| compound | space group | system | functional | remark | result |
|---|---|---|---|---|---|
| NO adsorbed on Ni(111) | - | - | detailed balance with unit sticking on RPBE//rev-vdW-DF2 | the same calculation in rev-vdW-DF2 missed its lab check on binding energies | log10 of the desorption rate constant in s⁻¹ (200 °C) -3.5; log10 of the desorption rate constant in s⁻¹ (300 °C) 0.0; log10 of the desorption rate constant in s⁻¹ (400 °C) 2.5 |
| AlMe3 adsorbed on bare rutile TiO2(110) | - | non-dissociative adsorption, θ = 0.87 nm⁻² | RPBE-D3//r²SCAN+rVV10 | not checked against measurements; partly dissociated, with a bond stretched by over 18%; depends on the slab's thickness; counts from the monomer, though the vapour can be largely dimers; at best metastable, as a reacted form is lower in r2SCAN+rVV10 | adsorption energy (negative if bound) -1.27 eV |
| α-Al2O3 | R-3c | Zn on Al's site next to interstitial H, charge 0, C1 symmetry, atom: the defect's H, with 1 O as neighbours | DFT-r2SCAN | - | single-atom (Einstein) wavenumber (stiffest axis, with all other atoms held) 3094 cm-1; single-atom (Einstein) wavenumber (middle axis, with all other atoms held) 1267 cm-1; single-atom (Einstein) wavenumber (softest axis, with all other atoms held) 975 cm-1 |
| SiH3OC(CH3)(CHC(CH3)(O))/Pt(111) | - | - | RPBE//rev-vdW-DF2 | the same calculation in rev-vdW-DF2 missed its lab check; a lower, chelated state may have been missed | adsorption energy (negative if bound) 0.70 eV; formation energy (against CH4(g), H2O(g), SiH4(g) and H2(g)) 6.91 eV |
| c-Si | - | Ge_Si-Zn_Si pair, charge 0, spin 1, about Cs symmetry, nucleus: Si with 4 Si at 2.36 to 2.37 Å, 6.68 Å from the atom with the most spin, mean of 2 alike | DFT-HSE06 | the ground state is unsure | net spin on the atom (in its Voronoi cell) 0.032 electrons; net s spin on the atom (in its PAW sphere) 0.002 electrons; net p spin on the atom (in its PAW sphere) 0.014 electrons; net d spin on the atom (in its PAW sphere) 0.001 electrons |
| BCl2* on Mo(111) | - | - | rev-vdW-DF2 | this method missed its lab check | formation energy (against HCl(g), BH3(g) and H2(g)) -3.33 eV |
| gas-phase reaction SiHMe(OEt)2 → SiH2Me(OEt) + MeCHO | - | - | ωB97M-V//PBE0-D3(BJ) | not checked against measurements | activation enthalpy at 298 K (one step) 276.6 kJ/mol; Gibbs energy of activation at 298 K and 1 bar (one step) 280 kJ/mol; Gibbs energy of activation at 500 K and 1 bar (one step) 282 kJ/mol; Gibbs energy of activation at 700 K and 1 bar (one step) 283 kJ/mol |
| gas-phase dissociative electron attachment e⁻ + BH2(SMe) → BH2⁻ + SMe | - | - | CCSD(T)//ωB97X-D3(BJ) | not checked against measurements; a ground state's spin is unsure | thermochemical threshold energy at 0 K 4.49 eV |
| HfO2/SiO2 gate stack on Si0.5Ge0.5(001) biaxially strained to Si | - | mean line of the regular Si atoms inside the amorphous SiO2 on the channel's lower face in a stack | HSE06 ΔSCF | one small model of the interface; the alloy is an ordered stand-in; includes this model's interface dipole | core-level Si 2p binding energy (from the valence band maximum of Si0.5Ge0.5, calibrated to one measured line) 103.57 eV |
| H + Sc system (two neutral atoms in free space) | - | pair energy minus the sum of the isolated-atom energies, lowest state found | scalar-relativistic CCSD(T) | not checked against measurements | interaction energy (1.2 Å apart) 0.740 eV; interaction energy (1.3 Å apart) -0.493 eV; interaction energy (1.4 Å apart) -1.320 eV |
| Ru | P63/mmc, no. 194 | constant hydrostatic P = 4 GPa, tension ∥ [0001], other σ_ij relaxed, σ and ε referenced to the state under P alone | DFT-r2SCAN | - | volume change (at 1% tensile strain) 0.5 %; volume change (at 2.5% tensile strain) 1.4 %; volume change (at 5% tensile strain) 2.9 %; volume change (at 7.5% tensile strain) 4.6 % |
| wurtzite-type Al0.67Sc0.33N with yttrium substituted on 8.33% of the cation sites | - | (0001) film with ε_xx = ε_yy = -1% in the film plane, one Al28Sc16Y4N48 SQS supercell, all dipoles reversed together via the layered hexagonal structure | DFT-r2SCAN | the same calculation in r2SCAN+rVV10 missed its lab check; real films switch at far lower fields | intrinsic coercive field from the path's steepest slope (forward) 26.1 MV/cm; intrinsic coercive field from the path's steepest slope (backward) 26.4 MV/cm |
| gas-phase dissociative electron attachment e⁻ + HfCp(OH) → HfCp⁻ + OH | - | - | B2GP-PLYP-D3(BJ)//ωB97X-D3(BJ) | not checked against measurements; spin-contaminated | thermochemical threshold energy at 0 K 5.49 eV |
| W | Im-3m | Ti migration by the vacancy mechanism, on W's site, paired with a vacancy of W | DFT-r2SCAN | this method missed its lab check on differences between solutes | activation energy of diffusion with equilibrium vacancies 5.62 eV; activation energy of diffusion at a fixed vacancy concentration 2.01 eV |
| melt-quenched amorphous InGaZnO4 (quench rate 3 K/ps) | - | O atom (neighbours Ga at 1.83 Å (which has 5 O), In at 2.11 Å (5 O), In at 2.20 Å (6 O)), pristine, quenched model 1, 1 eV broadening, energies calibrated against the measured ZnO peak | LAK with a full core hole on r²SCAN geometries | not checked against measurements; a learned potential made the glass | peak cross-section of the O K-edge absorption (1st of 2 peaks) 0.89 Mb; peak cross-section of the O K-edge absorption (2nd of 2 peaks) 1.06 Mb |
| α-quartz SiO2 | P3221 | Au on Si's site, charge +1, spin 1, about C1 symmetry, nucleus: Au with 4 O at 1.87 to 1.89 Å, part of the defect and with the most spin | r²SCAN on HSE06 geometries | transition-metal guests' couplings missed their lab check; the orbital term is left out, and may be large | isotropic ¹⁹⁷Au hyperfine coupling a -53.3 MHz; axial ¹⁹⁷Au hyperfine coupling b (A∥ = a + 2b) 3.27 MHz |
| Σ3 (22-1)‖(001)[1-10] asymmetric tilt grain boundary in CsCl-type IrAl | - | - | PBEsol with spin–orbit coupling + Landauer transport | the same calculation in r2SCAN missed its lab check on pure metals' clean boundaries; may not be converged | specific resistance 9.40 fΩ m²; mean electron reflection probability (incident from the (22-1) grain) 74.1 %; mean electron reflection probability (incident from the (001) grain) 75.3 %; Landauer conductance per area 0.07946 ×10¹⁵ S/m² |
| gas-phase reaction [GaBr3]2 → 2 GaBr3 | - | - | a collision-limit estimate on ωB97M-V//PBE0-D3(BJ) | not checked against measurements | log10 of an upper bound on the high-pressure rate constant in s⁻¹ (200 °C) 9.5; log10 of an upper bound on the high-pressure rate constant in s⁻¹ (300 °C) 11.2; log10 of an upper bound on the high-pressure rate constant in s⁻¹ (400 °C) 12.3 |
| the reaction Ir(acac)(CO)2(g) + SiH2Cl2(g) → IrSi(s) + CH3C(O)CHCCH2(g) + 1/2 CO2(g) + 3/2 CO(g) + 2 HCl(g) + 1/2 H2O(g) | - | acac: acetylacetonate | CCSD(T) with measured sublimation enthalpies and rev-vdW-DF2's formation energy of the solid | - | reaction enthalpy at 298 K 2.24 eV |
| 3C-SiC | - | H_C defect, charge state +1, H relaxed off-center, resembling an interstitial–vacancy pair, free-carrier scattering neglected | HSE06 (partly with r²SCAN force constants) + T-matrix and Boltzmann transport | the same calculation in r2SCAN missed its lab check on dopants that give free carriers; the defect's scattering is probably a little low; may not be converged in the phonon mesh; rough, as it's largely extrapolated to long waves; from a small supercell, whose images affect the defect strongly | lattice thermal conductivity at 300 K (1e21 defects/cm³) 62.8 W/(m K) |
| 3-monolayer-thick MoS2 film stacked as AbA CaC AbA | - | site letters run upward through the stack, cations lowercase and anions uppercase | DFT (LDA) | not checked against measurements | lattice constant (fixed at the lone layer's) 3.120 Å; electrostatic potential step (vacuum above minus below) 0.0 mV; out-of-plane 2D polarization (positive upward) 0.000 pC/m |
| gas-phase reaction CH3NC(CH3)NCO → CH3NCCH2 + NHCO | - | - | RPBE//ωB97M-V | the same calculation in ωB97M-V missed its lab check on main-group barriers | activation enthalpy at 298 K (one step) 155.7 kJ/mol |
| unmodified HfO2(001) in the monoclinic phase | - | ordered monolayer of the thiol C10H5F17S (R-SH → RS* + H*, R = 1H,1H,2H,2H-perfluorodecyl, H* on a surface anion), surface density 3.79 molecules per nm², 1 in each cell | r²SCAN+rVV10 on rev-vdW-DF2 geometries | not checked against measurements | reaction energy per molecule (from the uncoated surface and the gas, negative if favourable) -2.63 eV |
| amorphous In-Ga-Zn oxide (In:Ga:Zn = 1:1:4) | - | Zn atom (bonded to 4 O; 3.26 Å from the defect) at interstitial H (charge -1; as a hydroxyl; nearest metals Zn at 2.2 Å, Zn at 2.7 Å, In at 2.7 Å, Zn at 2.7 Å and Zn at 2.8 Å) | DFT-r2SCAN | such values missed their lab check; a learned potential made the glass; it may ionize in a larger cell; metals trap two of the electrons, and in HSE06 such forms are almost never as stable as charge +1 | quadrupole coupling C_Q of ⁶⁷Zn -10.7 MHz; field-gradient asymmetry η 0.60 |